Formula & Symmetry & Case & Functional & Average outward movement of the atoms coordinating the defect site [Å] & Maximum displacement of a host atom from its unrelaxed position [Å] \\
\hline
Al$_{5}$AsSb$_{4}$ & Imm2 & Vac$_{\mathrm{Sb}}$ (q = 0) (site 1 of 2), 50-atom cell & r2SCAN meta-GGA & -0.284 & 0.908 \\
MnFe$_{6}$Ga$_{6}$ & Immm & Mn$_{\mathrm{Ga}}$ (q = 0) (6-fold site), 26-atom cell & DFT (PBEsol) & 0.016 & 0.308 \\
V$_{3}$Cr$_{5}$ & Im$\bar{3}$m & Va$_{\mathrm{V}}$ (q = 0), 32-atom cell & r2SCAN meta-GGA & -0.062 & 0.063 \\
ZnTe$_{2}$V$_{2}$O$_{10}$ & P$\bar{1}$ & Va$_{\mathrm{Te}}$ (q = 0), 30-atom cell & r2SCAN meta-GGA & 0.364 & 1.203 \\
RuGa$_{2}$Al$_{6}$ & P31m & Vac$_{\mathrm{Al}}$ (q = 0) (13-fold site), 27-atom cell & r2SCAN meta-GGA & -0.028 & 0.194 \\
LiGeBiTe$_{3}$ & P3m1 & Te$_{\mathrm{Bi}}$ (q = 0), 24-atom cell & r2SCAN meta-GGA & 0.010 & 0.162 \\
Zr$_{6}$GaAl & P$\bar{6}$m2 & Al$_{\mathrm{Ga}}$ (q = 0), 48-atom cell & r2SCAN meta-GGA & 0.004 & 0.004 \\
Pt$_{5}$Ag & P4/mmm & Vac$_{\mathrm{Pt}}$ (q = 0) (site 1 of 3), 24-atom cell & r2SCAN meta-GGA & -0.043 & 0.074 \\
In$_{5}$AlP$_{6}$ & Pmm2 & Vac$_{\mathrm{P}}$ (q = 0) (site 3 of 4), 24-atom cell & r2SCAN meta-GGA & -0.241 & 0.432 \\
Nb$_{2}$WS$_{5}$Se & Cm & Vac$_{\mathrm{Nb}}$ (q = 0), 36-atom cell & r2SCAN+D3(BJ) & 0.013 & 0.216 \\
Ag$_{2}$Ti$_{2}$HfS$_{6}$ & P$\bar{3}$1m & Vac$_{\mathrm{S}}$ (q = 0), 33-atom cell & r2SCAN meta-GGA & -0.411 & 1.403 \\
AuAgF6 & P312 & neutral F vacancy, 24-atom cell & r2SCAN meta-GGA & -0.216 & 0.401 \\